Pu₂C₃ [I-43d, No. 220]
functional: DFT (r2SCAN)
shear modulus: 79.5 GPa
Young's modulus: 194 GPa
Poisson ratio: 0.22
density: 12.2 g/cm³
hydrostatic bulk modulus: 115 GPa
universal anisotropy index: 0.01
lab value: density 12.7 g/cm³ (cubic, theoretical)

Zn₄CuRh₃Sr₂ [P-4m2, No. 115]
functional: DFT (r2SCAN)
mean Bader basin volume (Sr): 18.0 Å³
mean Bader basin volume (Rh): 23.5 Å³
mean Bader basin volume (Cu): 16.7 Å³
mean Bader basin volume (Zn): 15.8 Å³

IrYSi [P2₁/c, No. 14]
functional: DFT (r2SCAN)
theoretical band gap with spin-orbit coupling: 0.00 eV
lab value: IrYSi (Pnma): band gap 0 eV (a metal, no gap)

Ag₆ScY₂ [C2/m, No. 12]
functional: DFT (r2SCAN)
colour CIELAB (L*): 74
colour CIELAB (a*): 3
colour CIELAB (b*): 2
colour CIELAB (C*): 4

In₂MnSbSe₆ [C2/c, No. 15]
functional: r2SCAN+rVV10
quadrupole coupling size (In): 118 MHz
highest NQR line (In): 19.6 MHz
field gradient Vzz (Sb): 1.26 ×10²¹ V/m²
field gradient's asymmetry (Sb): 0.32
quadrupole coupling size (Sb): 16.6 MHz
highest NQR line (Sb): 4.87 MHz

Zn₂Tl₂CsCl₇ [R32, No. 155]
functional: r2SCAN+rVV10
electrons per atom (filled shells, Cs 5p): 6.0
band centre from the valence band top (filled shells, Cs 5p): -5.99 eV
electrons per atom (filled shells, Tl 6s): 1.9
band centre from the valence band top (filled shells, Tl 6s): -2.76 eV
electrons per atom (filled shells, Tl 6p): 0.8
electrons per atom (filled shells, Zn 3d): 10

BiMn₂O₆As [Pnma, No. 62]
functional: r2SCAN+U
field gradient Vzz (Bi): -44.2 ×10²¹ V/m²
field gradient's asymmetry (Bi): 0.41
quadrupole coupling size (Bi): 451 MHz
highest NQR line (Bi): 74.1 MHz
field gradient Vzz (As): -1.32 ×10²¹ V/m²
field gradient's asymmetry (As): 0.66

TiIBr₂ [Amm2, No. 38]
functional: r2SCAN+U+rVV10
magnetic moment: 0.0 μB per atom

SrLi₄Sb₂ [R-3m, No. 166]
functional: hybrid DFT (HSE06)
theoretical band gap: 1.2 eV

CsPb2O4 [R3m]
functional: r2SCAN shifted to the HSE06 gap
refractive index at long wavelengths: 2.04
electronic permittivity: 4.17
refractive index at 589 nm: 2.16
birefringence at long wavelengths: 0.033
birefringence at 589 nm: 0.017
Abbe number: 9.4

Bi₂PbCs₃ [Ibam, No. 72]
functional: r2SCAN+rVV10
band centre from the Fermi level (filled shells, Bi 6s): -10.21 eV
electrons per atom (filled shells, Bi 6p): 4.0
band centre from the Fermi level (filled shells, Bi 6p): -1.35 eV

VPaKO₅ [C2/c, No. 15]
functional: DFT (r2SCAN)
electrons per atom (filled shells, K 3p): 5.9
band centre from the valence band top (filled shells, K 3p): -13.96 eV
electrons per atom (filled shells, Pa 6d): 1.6
band centre from the valence band top (filled shells, Pa 6d): -5.73 eV
electrons per atom (filled shells, Pa 5f): 1.5
band centre from the valence band top (filled shells, Pa 5f): -4.48 eV

RbCoZrSe3 [P21/m]
functional: r2SCAN+rVV10
energy above hull: 0.0 meV/atom
cohesive energy: 4.59 eV/atom
density: 5.08 g/cm³

TaPuCe₂N₅ [Cmc2₁, No. 36]
functional: DFT (r2SCAN)
volume: 15 Å³ per atom

NbZrBiO₆ [P-31c, No. 163]
functional: DFT (r2SCAN)
r2SCAN gap without the coupling: 2.29 eV

RuV₃Ti₂ [P6₃/mmc, No. 194]
functional: DFT (r2SCAN)
mean Bader charge (Ti): 1.21 e
mean Bader charge (V): -0.06 e
mean Bader charge (Ru): -2.24 e

ScCuCaTe₂S [Cmcm, No. 63]
functional: hybrid DFT (HSE06)
theoretical least direct gap: 1.39 eV
theoretical band gap with spin-orbit coupling: 0.80 eV
theoretical least direct gap with spin-orbit coupling: 1.22 eV

PrSiP₃ [Pna2₁, No. 33]
functional: DFT (r2SCAN)
electron effective mass: 0.62 electron masses

SrZr2F10 [C2/c]
functional: DFT (r2SCAN)
bulk over shear modulus: 2.15
longitudinal sound speed: 4.15 km/s
transverse sound speed: 2.23 km/s
mean sound speed: 2.48 km/s
Debye temperature: 301 K
minimum lattice thermal conductivity: 0.79 W/(m K)

YAg2Au4Al [R-3m]
functional: DFT (r2SCAN)
remark: elastically unstable
elastic constant (C11): 160 GPa
elastic constant (C12): 101 GPa
elastic constant (C13): 84.0 GPa
elastic constant (C33): 178 GPa
elastic constant (C44): -2.0 GPa
elastic constant (C14): -3.9 GPa

YFe4Ge6 [I-42m]
functional: DFT (r2SCAN)
resistivity times mean free path along worst axis: 386 ×10⁻¹⁶ Ω m²

double perovskite OsCaBa₂O₆
functional: DFT (r2SCAN)
unscreened plasma energy of free electrons: 1.50 eV
lowest plasmon: 0.80 eV
width of clear window above plasmon: 1.67 eV
sunlight absorbed by an opaque piece: 81 %
daylight through a 10 nm film: 88 %
mean interband ε2 from 800 to 2500 nm: 0.19

WVB₃ [Cmcm, No. 63]
functional: DFT (r2SCAN)
elastic constant (C11): 537 GPa
elastic constant (C12): 210 GPa
elastic constant (C13): 155 GPa
elastic constant (C22): 612 GPa
elastic constant (C23): 191 GPa
elastic constant (C33): 659 GPa

Ni₂CoTi₃ [P4/mmm, No. 123]
functional: DFT (r2SCAN)
permittivity at 633 nm (ε1): 6.6
permittivity at 633 nm (ε2): 11

SnSc₃ [I4/mmm, No. 139]
functional: DFT (r2SCAN)
sizes of spin moments (with spin-orbit coupling, Sc): 0.22 μB
net spin moment (with spin-orbit coupling): 0.93 μB per formula unit

PtCu₄O₅ [P2/m, No. 10]
functional: DFT (r2SCAN)
formation energy: -0.7 eV per atom

Ca₂Al₃O₈H₃ [Cmce, No. 64]
functional: DFT (r2SCAN)
r2SCAN gap without the coupling: 5.27 eV

Ti₃Rb₂O₇ [P2₁/m, No. 11]
functional: hybrid DFT (HSE06)
theoretical least direct gap: 4.76 eV
theoretical band gap with spin-orbit coupling: 4.68 eV

Cs2PtTe2 [Immm]
functional: r2SCAN+rVV10
electrons per atom (filled shells, Te 5p): 4.7
band centre from the valence band top (filled shells, Te 5p): -2.31 eV

W₂V₁₁ [R-3m, No. 166]
functional: DFT (r2SCAN)
electrons per atom (filled shells, V 3d): 4.0
band centre from the Fermi level (filled shells, V 3d): -1.53 eV
electrons per atom (filled shells, W 5d): 5.0
band centre from the Fermi level (filled shells, W 5d): -2.27 eV

ZnZr₂Mg [Cm, No. 8]
functional: DFT (r2SCAN)
electrons per atom (filled shells, Zr 4d): 3.5
band centre from the Fermi level (filled shells, Zr 4d): -1.34 eV
electrons per atom (filled shells, Zn 3d): 9.9
band centre from the Fermi level (filled shells, Zn 3d): -7.19 eV

NbRb₂OF₅ [I4mm, No. 107]
functional: DFT (r2SCAN)
nearest neighbours (Nb–O): 1.76 Å
nearest neighbours (Nb–F): 1.95 Å
nearest neighbours (Rb–F): 3.01 Å